We ran DD-RSH-CAM on Cr in an interstitial position in normal spinel Al<sub>2</sub>MgO<sub>4</sub> and found that its nearest-neighbour Cr–O distance, charge state +4 is 1.79 Å, its nearest-neighbour Cr–O distance, charge state +3 is 1.95 Å, its nearest-neighbour Cr–O distance, charge state +2 is 1.94 Å, its nearest-neighbour Cr–O distance, charge state +1 is 1.93 Å, its nearest-neighbour Cr–O distance, charge state 0 is 1.93 Å and its nearest-neighbour Cr–O distance, charge state -1 is 1.90 Å. We ran HSE on a substitutional Cr impurity at the Si site in sinoite (Si<sub>2</sub>ON<sub>2</sub>) and found that its nearest-neighbour Cr–O distance, charge state +1 is 1.69 Å, its magnitude of the Cr displacement from its lattice site for defect charge +1 is 0.04 Å, its nearest-neighbour Cr–O distance, charge state 0 is 1.72 Å, its magnitude of the Cr displacement from its lattice site for defect charge 0 is 0.11 Å, its nearest-neighbour Cr–O distance, charge state -1 is 1.83 Å and its magnitude of the Cr displacement from its lattice site for defect charge -1 is 0.21 Å.